As3≡Ga• dangling bond near the Al$_{2}$O$_{3}$/In$_{0.5}$Ga$_{0.5}$As(110) interface, 0.8 Å inside In$_{0.5}$Ga$_{0.5}$As from its lower (110) interface with Al$_{2}$O$_{3}$ (interface 2) by HISS (remark: one site in one model; shallow levels aren't counted) → stable charge state for E$_{F}$ from E$_{V}$ to E$_{C}$ in In$_{0.5}$Ga$_{0.5}$As 1 e